Formula; Case; Functional; Remark; Monolayer formation energy per molecule from the uncoated substrate and the vapor (negative values favorable) [eV]
clean AlN(10-10) surface; ordered monolayer of the carboxylic acid C12H22O2 (R-COOH → RCOO* + H*, R = undec-10-enyl, H* on a surface anion), 3.24 molecules/nm², 1 per cell; BEEF-vdW on rev-vdW-DF2 geometries; not checked against measurements; -5.01